Simulation summary

At the RPBE//rev-vdW-DF2 level, the surface reaction CHC(C)C_ads → CCC_ads + CH_ads over Ni(111) shows an activation energy from the adsorbed reactant of 0.59 eV.
According to HSE, B on Si's site next to C on N's site in β-Si3N4 (P63/m) (charge +1, spin 1/2, on the N site with 3 Si at a mean 1.73 Å, about C1 symmetry, nucleus: N with 3 Si at 1.73 to 1.74 Å, 2.77 Å from the atom with the most spin) has a l = 1 component of the spin population in the atom's PAW sphere of 0.028 electrons.
According to GGA-PBEsol, the band of the antisymmetric C-H stretch of CH3 bonded to Si (6 modes per cell) at the reacting site after the step O-H* + SiMe3(NMe2) → O-SiMe3* + HNMe2 on (0001) face of 4H-SiC with each surface silicon capped by a single OH group (1.0 nm² supercell) (remark: not checked against measurements; an idealized termination; the product may have lower forms; rough, from few k-points) has an IR intensity per cell summed over both in-plane directions of 32 km/mol.
At the ωB97M-V//ωB97X-D3(BJ) level, gaseous α-terpinene (name: 1-isopropyl-4-methyl-1,3-cyclohexadiene) shows a vertical ionisation energy (VIE) of 7.53 eV and an adiabatic ionisation energy of 7.26 eV.
At the rev-vdW-DF2 level, the reaction [CoCl2]2(g) + 2 SiH2Cl2(g) → Co2Si(s) + SiCl4(g) + 4 HCl(g) (remark: this method missed its lab check, putting depositions too far uphill) shows an electronic reaction energy ΔE$_r$ of -2.96 eV, a free energy change of the reaction at 200 °C, 1 bar of each gas of -3.68 eV, a free energy change of the reaction at 300 °C, 1 bar of each gas of -3.81 eV and a free energy change of the reaction at 400 °C, 1 bar of each gas of -3.95 eV.
According to PBEsol ΔSCF on HSE06 geometries, an N atom (bonded to 1 H at 1.02 Å, 2 Al at 1.90 Å and 1 Ga at 1.95 Å; 0.9 Å into the Al0.25Ga0.75N from the interface at the N face (000-1) of Al0.25Ga0.75N) in a stack of SiO$_2$/Al$_{0.25}$Ga$_{0.75}$N (polar faces) (remark: atoms' shifts narrowly missed their lab check; one small model of the interface) has a N 1s core-level shift with respect to the mean binding energy in the Al$_{0.25}$Ga$_{0.75}$N interior of 0.68 eV, an initial-state component of the nitrogen 1s chemical shift from the mean peak position inside the Al$_{0.25}$Ga$_{0.75}$N of -0.12 eV and a final-state term of ΔE$_B$(N 1s) relative to the mean line in the Al$_{0.25}$Ga$_{0.75}$N interior of 0.80 eV.
According to LAK on r²SCAN geometries, an O atom (bonded to 2 In and 3 Zn at 1.93 to 2.55 Å) in amorphous oxide of In and Zn in the atomic ratio 1:1 (defect-free, melt-quenched sample 4) (remark: such values missed their lab check; a learned potential made the glass) has an oxygen-17 quadrupolar coupling C_Q of -2.62 MHz.
According to rev-vdW-DF2, a 3-atom molybdenum nucleus on the surface of monolayer MoS$_2$ (lowest-energy structure found, unreacted with the surface) (remark: the same calculation in r2SCAN+rVV10 missed its lab check; the flat form isn't level) has a per-atom dissociation energy of the supported cluster into isolated adatoms of 1.77 eV, an energy per atom relative to the bulk metal of 3.28 eV and a per-atom atomisation energy of the adsorbed cluster into gas-phase atoms, leaving the clean slab of 3.48 eV.